| Crystal | Space group | Theory | Result |
|---|---|---|---|
| Ba₇Fe₇F₃₄ | No. 12 | r2SCAN+U | C44 22.7 GPa; C55 21.1 GPa; C66 32.8 GPa; C15 1.9 GPa; C25 0.2 GPa; C35 -1.7 GPa |
| C7H7CuINO2 | P21/c | r2SCAN+rVV10 | C11 25.0 GPa; C12 16.0 GPa; C13 9.4 GPa; C22 32.0 GPa; C23 12.7 GPa; C33 22.1 GPa |
| orthorhombic Bi2Se3 | Pnma | r2SCAN+rVV10 | C44 26.1 GPa; C55 22.6 GPa; C66 3.5 GPa |
| double perovskite Sr₂NdSbO₆ | - | DFT-r2SCAN | C44 67.1 GPa; C55 57.0 GPa; C66 84.1 GPa; C15 -1.0 GPa; C25 10.3 GPa; C35 -11.9 GPa |
| Nb₅Cr₄Ru | No. 123 | DFT-r2SCAN | C11 359 GPa; C12 118 GPa; C13 119 GPa; C33 361 GPa; C44 38.0 GPa; C66 49.0 GPa |
| ScMgAuGa | No. 216 | DFT-r2SCAN | C11 111 GPa; C12 79.6 GPa; C44 59.9 GPa |
| C9H12O5 | P-1 | r2SCAN+rVV10 | C11 28.9 GPa; C12 12.4 GPa; C13 7.8 GPa; C22 32.2 GPa; C23 6.3 GPa; C33 23.3 GPa |
| ZrTi₂Ni₂Pd₂As₄ | No. 6 | DFT-r2SCAN | C11 194 GPa; C12 104 GPa; C13 97.3 GPa; C22 204 GPa; C23 113 GPa; C33 265 GPa |
| La2Zn2Si | C2/m | DFT-r2SCAN | C11 108 GPa; C12 38.2 GPa; C13 33.2 GPa; C22 99.5 GPa; C23 26.7 GPa; C33 86.6 GPa |
| Ba₂CuPO | No. 11 | DFT-r2SCAN | C46 -0.3 GPa |
| Bi₃Sb₂ | No. 8 | r2SCAN+rVV10 | C44 38.6 GPa; C55 27.1 GPa; C66 13.8 GPa; C15 -12.0 GPa; C25 11.0 GPa; C35 -14.3 GPa |
| LuNbO₄ | No. 12 | DFT-r2SCAN | C44 15.3 GPa; C55 29.8 GPa; C66 36.6 GPa; C15 2.6 GPa; C25 0.5 GPa; C35 15.3 GPa |